First-principles data

Formula, Symmetry, Functional, Result, experiment
monoclinic V5O11, C2/m, r²SCAN, cell volume per atom 12.3 Å³ per atom, -
BaCaZr2O6, Cmcm, r²SCAN, cell volume per atom 14.0 Å³ per atom, -
trigonal TlNO2, P3_121, HSE06, calculated VBM–CBM gap 2.79 eV, -
hexagonal ordered Cs0.5Rb0.5Te, P-6m2, r²SCAN, crystallographic density D_x 3.80 g/cm^3; formation energy ΔE_cp relative to the most competing phases 7 meV atom⁻¹; cohesive energy 2.54 eV/atom, -
monoclinic AgBiTe2, P2/m, r2SCAN+rVV10, crystallographic density D_x 7.32 g/cm^3; cohesive energy 2.83 eV/atom, "AgBiTe2 (room-temperature phase, hexagonal): density 8.3 g/cm³ (298 K, not thermodynamically stable, X-ray)"
Y2ScCu3Al3, Amm2, r²SCAN, bulk modulus K 92 GPa, -
scheelite-type AgReO4, -, r2SCAN+rVV10, crystallographic density D_x 7.36 g/cm^3; formation energy ΔE_cp relative to the most competing phases -151 meV atom⁻¹; cohesive energy 5.19 eV/atom, density 7.05 g/cm³ (298 K)
fluorite-type LaH2, -, r²SCAN, formation energy from the elements -0.74 eV/atom, formation enthalpy -208 kJ/mol (298 K)